Crystal	Space group	Case	Theory	Remark	Result
SiO₂	C222₁	+4.5% uniaxial strain along [001]	PBEsol	-	ΔE vs. the undeformed cell 3.565 meV atom⁻¹; stress along the uniaxial loading direction (positive for tension) 2.548 GPa
ZnAl₂O₄ spinel	-	-1% biaxial strain in the (001) plane	r2SCAN	-	ΔE vs. the undeformed cell 1.884 meV atom⁻¹; mean in-plane stress σ∥ (positive = tensile) -3.029 GPa
Al₂BP₃	P3m1	-0.5% biaxial strain in the (0001) plane	vdW-DF-cx	-	ΔE vs. the undeformed cell 0.558 meV atom⁻¹; mean in-plane stress σ∥ (positive = tensile) -0.984 GPa
Al2BPAs2	P3m1	-0.5% biaxial strain in the (0001) plane	PBEsol	-	ΔE vs. the undeformed cell 0.521 meV atom⁻¹; mean in-plane stress σ∥ (positive = tensile) -0.855 GPa
SrCa4CdSe6	C2/m	-2.4% biaxial strain in the (010) plane	PET-OMat-S (machine-learned potential)	-	ΔE vs. the undeformed cell 9.466 meV atom⁻¹; mean in-plane stress σ∥ (positive = tensile) -2.392 GPa
Ga7AlS8	P3m1	+1% uniaxial strain along [11-20]	PET-MAD-S 1.6+D3(BJ) (machine-learned potential)	-	ΔE vs. the undeformed cell 0.740 meV atom⁻¹; stress along the uniaxial loading direction (positive for tension) 1.078 GPa
pyrite-type MgO₂	-	-3% biaxial strain in the (001) plane	r2SCAN	-	ΔE vs. the undeformed cell 18.33 meV atom⁻¹; mean in-plane stress σ∥ (positive = tensile) -10.51 GPa
AlSnTe3	P-31m	-1% biaxial strain in the (0001) plane	LDA	-	ΔE vs. the undeformed cell 2.277 meV atom⁻¹; mean in-plane stress σ∥ (positive = tensile) -1.148 GPa
Cs₂SeI₄	I4/mmm	+1.2% biaxial strain in the (001) plane	CHGNet 0.3.0+D3(BJ) (machine-learned potential)	-	ΔE vs. the undeformed cell 0.300 meV atom⁻¹; mean in-plane stress σ∥ (positive = tensile) 0.110 GPa
SnGe₃S₂Se₂	R3m	-1.5% biaxial strain in the (0001) plane	HSE06	doubtful: it relaxed to a cell whose proportions differ from the given one's by over 8%	ΔE vs. the undeformed cell 1.911 meV atom⁻¹; mean in-plane stress σ∥ (positive = tensile) -0.637 GPa
Si₃Ge₂Sn	I-4m2	+2.4% uniaxial strain along [001], other dimensions held	LDA	-	ΔE vs. the undeformed cell 4.908 meV atom⁻¹; stress along the uniaxial loading direction (positive for tension) 2.974 GPa
GaAl₆BN₈	P-4m2	+2% biaxial strain in the (001) plane	r2SCAN	-	ΔE vs. the undeformed cell 7.575 meV atom⁻¹; mean in-plane stress σ∥ (positive = tensile) 6.151 GPa